| Crystal | Symmetry | Functional | Remark | Energy of mixing from BaPd2Cd and BaRh2Cd in the Pmmn structure [meV/atom] |
|---|---|---|---|---|
| BaPdRhCd | Pmn21 | r2SCAN+D3(BJ) | doubtful: it includes the strain energy of another functional's geometry | 37.35 |